Compound, Space group, Functional, Computed smallest direct gap [eV]
monoclinic TlCdFCl2, #11, DFT-LDA, 3.230
orthorhombic In4GaP3Sb2, #44, HISS, 0.719